Computed values

1. Hf2Zr2NbN5 in I4mm, C substituting for N (next to 4 Hf and 2 Zr), 1 in 25: HSE06 hybrid DFT near-Fermi-level density of states (DOS, window half-width ≈ 0.4 eV) 0.245 states/eV per atom